Calculated properties

At the rev-vdW-DF2 level, a slab model of the (001) surface of TaW2 (around 14 Å thick, {110} surface in the parent cubic setting, substitutional Nb on the outermost W sites) shows an average DOS within approximately ±0.2 eV of the Fermi level of 0.742 states/eV per atom.
At the PBEsol level, the (100) facet of tetragonal O4TiW (No. 119) (slab thickness = 3.9 Å) shows an average DOS within approximately ±0.2 eV of the Fermi level of 0.496 states/eV per atom.
According to PBEsol, the (101) surface of TaP4 (P4/mmm) (8.1 Å film) has an average DOS within approximately ±0.2 eV of the Fermi level of 0.558 states/eV per atom.
At the r²SCAN level, a slab model of the (001) surface of AgCu (~9 Å thick) shows an average DOS within approximately ±0.2 eV of the Fermi level of 0.272 states/eV per atom.